| formula | space group | case | functional | remark | volume [Å³/atom] |
|---|---|---|---|---|---|
| monoclinic ZrSi₂N₄ | Pm | uniaxial strain ε = -1.2% along [010] | GFN1-xTB (tight binding) | - | 12.6 |
| CSi2N4 | P21/m | +2% uniaxial strain along [010] | DFT-PBEsol | - | 9.1 |
| tetragonal SrCa₆Cd | P4/mmm | under biaxial strain of +1.6% in the (001) plane | PET-OMat-S (machine-learned potential) | doubtful: it relaxed to a cell whose proportions differ from the given one's by over 8% | 39.8 |
| orthorhombic AlB₃N₄ | Imm2 | - | GFN1-xTB (tight binding) | doubtful: it relaxed to a cell whose proportions differ from the given one's by over 8% | 11.6 |